First-principles data

Within r²SCAN, Y on Al's site in InAl3As4 [P-43m] (an ordered alloy) is found to have a Bader charge on Y for defect charge state q = 0 of 1.82 e.
Within r²SCAN+rVV10, a top Y atom (originally bonded to 3 O and 3 F) carrying 1 py (py = pyridine) on F-terminated bixbyite Y$_{2}$O$_{3}$(111) (3.1 F nm⁻²) (1.94 nm² cell) (remark: a state may be metastable) is found to have an atomic charge of Y from Bader analysis of 2.26 e, a Σq_Bader over the ligands of 0.04 e, a displacement of the Y atom away from the surface of 0.18 angstrom, a minimum Y-surface bond length of 2.22 angstrom and a number of unbroken bonds between the Y atom and the surface of 6.